Ni2AuAg (Fm-3m); AM05 (remark: without LO-TO splitting); ω_max(Γ) 220 cm⁻¹
Pb2CdSSe2 (P-3m1); DFT-LDA; mean atomic volume 24.5 Å³ per atom
PdPt2Sb2 (R-3m), +2% uniaxial strain along [1-100]; WC; density of states N(E) averaged over approximately EF ± 0.2 eV 0.372 states/eV per atom
Ga2NP (R3m); DFT (PBEsol); density of states N(E) averaged over approximately EF ± 0.2 eV 0.082 states/eV per atom; polarization-averaged intraband plasma energy 1.558 eV; in-plane Drude plasma frequency 1.746 eV; c-axis Drude plasma frequency 1.090 eV; product of resistivity and electron mean free path, averaged over directions 88.92 10⁻¹⁶ Ω m²; ρ0λ within the basal plane 70.27 10⁻¹⁶ Ω m²